| Formula | Theory | Result |
|---|---|---|
| Pm-3m YZn(110) on F-43m HoNiSb(110) | r2SCAN+rVV10 | closest atomic contact across the interface 2.49 Å; interfacial dipole energy 0.106 eV |
| film of Pd5B2(100) on AlGaN2(010) [wurtzite (10-10)], coincidence cell 2 | r2SCAN+rVV10 | closest atomic contact across the interface 2.07 Å; interfacial dipole energy -0.805 eV |
| film of Ag(110) on CaCrO4(100) | r2SCAN+rVV10 | closest atomic contact across the interface 2.27 Å; interfacial dipole energy -1.02 eV |
| film of TmTl(111) on CuPN2(100) | r2SCAN+rVV10 | closest atomic contact across the interface 2.09 Å; interfacial dipole energy -2.23 eV |
| film of CuGaSe2(101) on Si(111), coincidence cell 2 | r2SCAN+rVV10 | closest atomic contact across the interface 2.26 Å |
| P63/mmc Sm(0001) on R3m BaTiO3(11-20) | r2SCAN+rVV10 | closest atomic contact across the interface 2.25 Å; interfacial dipole energy -0.205 eV |
| film of Ti2O3(0001) on TaN(10-10) [P-62m], coincidence cell 2 | r2SCAN+rVV10 | closest atomic contact across the interface 1.91 Å |
| P-3m1 Sm2O2Se(01-11) on Fd-3m Si(100) | r2SCAN+rVV10 | closest atomic contact across the interface 1.71 Å; interfacial dipole energy -1.85 eV |
| film of Au(100) on Cu2ZnGeTe4(001) | r2SCAN+rVV10 | closest atomic contact across the interface 2.51 Å; interfacial dipole energy -0.192 eV |
| film of Pt(110) on Pb2ZrTiO6(110) [perovskite (100)] | r2SCAN+rVV10 | closest atomic contact across the interface 2.12 Å; interfacial dipole energy 1.15 eV |
| film of YN(100) on cubic C(100), coincidence cell 4 | r2SCAN+rVV10 | closest atomic contact across the interface 1.29 Å |
| Im-3m Na(110) on Pna21 BiInO3(010) | r2SCAN+rVV10 | closest atomic contact across the interface 2.25 Å; interfacial dipole energy -1.07 eV |
| film of TaS2(0001) on Si(111) | r2SCAN+rVV10 | closest atomic contact across the interface 2.25 Å |
| film of AlF3(11-20) on trigonal SiO2(10-11), coincidence cell 4 | r2SCAN+rVV10 | closest atomic contact across the interface 1.58 Å |
| R-3m Bi(01-12) on P4/nmm BaHfN2(001) | r2SCAN+rVV10 | closest atomic contact across the interface 3.56 Å; interfacial dipole energy 1.90 eV |
| film of Ti2AlC(0001) on hexagonal GaN(10-10) | r2SCAN+rVV10 | closest atomic contact across the interface 2.02 Å; interfacial dipole energy 0.684 eV |
| film of ZrSi2(021) on ZnPtF6(12-32), coincidence cell 2 | r2SCAN+rVV10 | closest atomic contact across the interface 1.62 Å; interfacial dipole energy -2.16 eV |
| film of MnIr(110) on Sm2O2Te(102) | r2SCAN+rVV10 | closest atomic contact across the interface 1.99 Å; interfacial dipole energy 1.94 eV |
| film of K(110) on RbLaO2(10-14) | r2SCAN+rVV10 | closest atomic contact across the interface 2.72 Å; interfacial dipole energy 0.945 eV |
| P-6m2 TaN(11-20) on I-42d CuGaSe2(103) | r2SCAN+rVV10 | closest atomic contact across the interface 1.92 Å; interfacial dipole energy -0.508 eV |
| film of bcc W(100) on SiO2(001) [I-42d] | r2SCAN+rVV10 | closest atomic contact across the interface 2.06 Å; interfacial dipole energy -2.14 eV |
| P4/mcc NbTe4(100) on P-62m Pd2Si(10-10) | r2SCAN+rVV10 | closest atomic contact across the interface 2.54 Å; contact potential 0.203 eV |
| film of ZrSi2(001) on Cu3NbS4(110) | r2SCAN+rVV10 | closest atomic contact across the interface 2.18 Å; interfacial dipole energy -0.106 eV |
| film of Mo5Si3(110) on Ag2BaSnS4(001) | r2SCAN+rVV10 | closest atomic contact across the interface 2.33 Å; interfacial dipole energy -0.0564 eV |
| film of ScPt(111) on NdOBr(001) | r2SCAN+rVV10 | closest atomic contact across the interface 2.90 Å; interfacial dipole energy 0.535 eV |
| film of Sn(100) on BaZrO3(110) | r2SCAN+rVV10 | closest atomic contact across the interface 2.17 Å; interfacial dipole energy 0.917 eV |
| film of Ta(110) on BiOBr(001) | r2SCAN+rVV10 | closest atomic contact across the interface 2.74 Å; interfacial dipole energy 0.423 eV |
| film of LuMg(110) on Al6Ge5(10-11) | r2SCAN+rVV10 | closest atomic contact across the interface 2.73 Å |
| film of LaBi(100) on MgF2(100) | r2SCAN+rVV10 | closest atomic contact across the interface 2.47 Å; interfacial dipole energy -0.369 eV |
| Pm-3m AuZn(100) on P4mm BaTiO3(100) | r2SCAN+rVV10 | closest atomic contact across the interface 2.02 Å; interfacial dipole energy -0.0413 eV |
| film of YNi2(110) on cubic CdS(110) | r2SCAN+rVV10 | closest atomic contact across the interface 2.15 Å; interfacial dipole energy -0.742 eV |
| film of Sn(110) on CuGaS2(110) | r2SCAN+rVV10 | closest atomic contact across the interface 2.60 Å; interfacial dipole energy -0.508 eV |